DFT results

According to LDA, monoclinic ordered Sr0.5Ca1.5AuZn3 [No. 6] (remark: doubtful: it includes the strain energy of another functional's geometry) has a formation energy referenced to the Cm phases of Ca2AuZn3 and Sr2AuZn3 of 0.123 meV atom⁻¹.
According to PBEsol, the (100) tetragonal Ni7Al surface [No. 139] (thickness t = 8.7 Å) has a net magnetic moment μ of 0.39 μB per atom.
At the r2SCAN level, orthorhombic Mn3Pt2Ni5 [No. 47] shows a net magnetic moment μ of 1.59 μB per atom.
According to r2SCAN, neutral Ir on the Pt site (site 2 of 3) in monoclinic IrPt3Ge4 [No. 6] (32 atoms per supercell) has a mean radial displacement of the defect's first coordination shell (positive outward) of -0.020 Å and a largest host-atom relaxation distance of 0.065 Å.
At the HSE06 level, the (101) tetragonal Mg2PdSn2 surface [No. 141] (thickness t = 9.1 Å) shows an electron work function of 3.79 eV.
At the r2SCAN+SOC level, La2Ag3CuSn4 [P-4m2] shows a DOS within ~0.4 eV of EF of 0.368 states/eV per atom.
At the revPBE0 level, an I substitutional on S (site 2 of 3) in orthorhombic Li3PS4 [No. 31] (1 out of 16) (remark: doubtful) shows a calculated maximum gap around the Fermi energy of 2.199 eV.
At the r2SCAN level, triclinic CaCu4Al7Pb [No. 1] (far configuration) (remark: doubtful: the reference from which the result counts may be unsound) shows a pairwise interaction energy ΔE_int (positive = repulsive) of 0.132 eV.
According to AM05, the (110) cubic VCrFe2 surface [No. 216] (thickness t = 4.0 Å) has a net magnetic moment μ of 0.61 μB per atom.
According to BEEF-vdW, the (001) monoclinic CuSnBiSe3 surface [No. 11] (thickness t = 8.8 Å) (remark: doubtful: it includes the strain energy of another functional's geometry) has an E_surf of 0.21 J/m^2.
At the r2SCAN50 level, an As substitutional on S (3-fold site) in monoclinic LaCuS2 [No. 14] (1 out of 16) shows a calculated occupied-unoccupied gap of 3.260 eV, a net spin magnetic moment per cell of 1 μB and a maximum local spin moment of 0.372 μB.
According to HSE06, neutral P on the As site (site 1 of 3) in rhombohedral Ga6PAs5 [No. 146] (24 atoms per supercell) has a calculated maximum gap around the Fermi energy of 1.566 eV and a calculated occupied-unoccupied gap of 1.566 eV.
At the MS0 level, the (0001) hexagonal TiZn3 surface [No. 194] (thickness t = 8.5 Å) (remark: doubtful: it includes the strain energy of another functional's geometry) shows an E_surf of 1.54 J/m^2.
According to HISS, the (11-20) hexagonal NaGaSi surface [No. 194] (thickness t = 6.1 Å) has an electron affinity χ of 4.25 eV.
At the HSE06 level, monoclinic KHO [No. 14] (remark: doubtful: the cells may differ in a second way, such as a distortion that only some of them made, so their differences needn't come from the stated change) shows a calculated maximum gap around the Fermi energy of 5.467 eV and a calculated occupied-unoccupied gap of 5.467 eV.
According to r2SCAN, a Hf substitutional on Lu in monoclinic La2YLuO6 [No. 14] (1 out of 4) has a unit cell dimension a of 5.851 Å, a lattice parameter b of 6.040 Å, a lattice parameter c of 10.22 Å, an avg. dopant–NN distance (6 neighbors) of 2.124 Å and a change in average atomic volume of -0.713 %.
At the vdW-DF-cx level, the (010) monoclinic Rh5Sn surface [No. 12] (thickness t = 7.8 Å) shows a DOS within ~0.2 eV of EF of 1.655 states/eV per atom.
According to r2SCAN, the (101) L10 NbIr surface (thickness t = 9.1 Å) (remark: doubtful: the cells may differ in a second way, such as a distortion that only some of them made, so their differences needn't come from the stated change) has an E_surf of 2.48 J/m^2.
At the PBEsol level, the (101) tetragonal Hf4NbZn5 surface [No. 123] (thickness t = 9.8 Å) shows an E_surf of 2.08 J/m^2.
At the LDA level, monoclinic Ge2PtS2Te2 [No. 12] shows a calculated energy band gap of 0.17 eV.
At the LAK level, the (11-20) rhombohedral Al2NP surface [No. 160] (thickness t = 3.5 Å) shows an ionization energy of 6.15 eV.
According to PBEsol, P substituting for S (site 1 of 3) in Cd5Zn3S3Se5 [P3m1] (1 in 9) has a substitutional energy of 2.01 eV.
According to HSE06, the (10-10) surface of KRhSe2 [P-3m1] (9.9 Å film) has an ionization energy of 4.63 eV.
According to PBEsol, a neutral La vacancy (next to 6 Se) in orthorhombic ordered La2S0.5Se2.5 [No. 71] (30-atom cell, chemical potentials of the pure elements) has an E_f of 8.10 eV.